* bare Ru(0001) vs. a-SiO<sub>2</sub> (4.1 OH/nm²), initial uptake of MoOCl4 with no inhibitor, precursor at 10 Pa: transition-state theory on r²SCAN+rVV10 (no better than guessing on published processes) (remark: this method missed its lab check on sticking probabilities; first steps on ideal surfaces, not a film's selectivity; one patch of a glass that a learned potential made; the slab has a lower form; this approach missed its lab check on selectivity; uptake on Ru(0001) may be too high) log10 of the Ru(0001)/SiO<sub>2</sub> uptake rate ratio at 250 °C 1.2, log10 of the Ru(0001)/SiO<sub>2</sub> uptake rate ratio at 400 °C 1.8, log10 of the Ru(0001)/SiO<sub>2</sub> uptake rate ratio at 550 °C 2.3